NpCo2Ge2 (I4/mmm): theory against experiment

Lattice constant c: calculated: DFT (PBEsol) 10.04 Å | lab: 9.556 Å (ThCr2Si2 type)